| Compound | Symmetry | System | Theory | Result |
|---|---|---|---|---|
| CdMgSe2 | P4mm | - | rev-vdW-DF2 | density of states N(E) averaged over approximately E_F ± 0.2 eV 0.145 states/eV per atom |
| NbTaC2 | P-6m2 | biaxially strained by +1.5% in the (10-10) plane | DFT (PBEsol) | density of states at the Fermi level 0.825 states/eV per atom; avg. Fermi velocity v_F 3.629 10⁵ m/s; total energy per atom referenced to zero strain 10.01 meV/atom; mean in-plane stress (negative in compression) 9.520 GPa |
| Pb5Se3Te2 | C2/m | -2.4% biaxial strain parallel to (0001), zero out-of-plane strain | PET-OMat-S (machine-learned potential) | total energy per atom referenced to zero strain 11.07 meV/atom; mean in-plane stress (negative in compression) -2.381 GPa |
| Co4Ru2MoW | Amm2 | biaxially strained by +2% in the (001) plane | DFT (PBEsol) | a-axis lattice constant 4.221 angstrom; lattice parameter b 5.285 angstrom; cell length c 8.858 angstrom; volumetric mass density 12.06 g cm⁻³; mean nearest-neighbour distance 2.514 angstrom; minimum first-shell coordination distance d_min of Co 2.502 angstrom |
| B4As3Sb | Cm | - | HSE06@PBE | calculated bandgap 1.47 eV |
| CoSi | Pmmn | - | DFT (PBEsol) | V/N 10.9 Å³ per atom |
| GeSi2C2Sn | P3m1 | +1.5% biaxial strain in the (0001) plane | optB88-vdW | density of states N(E) averaged over approximately E_F ± 0.4 eV 0.091 states/eV per atom |
| SnSb | Pmna | -3% biaxial strain parallel to (001), zero out-of-plane strain | DFT (PBE) | mean in-plane stress (negative in compression) -3.768 GPa |